formula  system  method  remark  pKa at 25 °C
acid ionization [CeF3(H2O)4](aq) ⇌ H⁺(aq) + [CeF3(OH)(H2O)3]⁻(aq)  -  r²SCAN-D4/SMD//B3LYP-D4 with 12 explicit outer waters  the same calculation in ωB97M-V/SMD missed its lab check; the method's mean absolute error on like measurements is 2.6 log units; Ce's f orbital was held fixed, which can move it by several kJ/mol  9.9
reaction [Ni(C10H13N2O8)]⁻ + H2O ⇌ [Ni(C10H12N2O8)(H2O)]²⁻ + H⁺ in aqueous solution  ligand, in any protonation state: ethylenediaminetetraacetate  PBE0-D3(BJ)/SMD//B3LYP-D4 with 12 explicit outer waters  the same calculation in ωB97M-V/SMD missed its lab check; the method's mean absolute error on like measurements is 2.2 log units; a species may have a lower form  3.6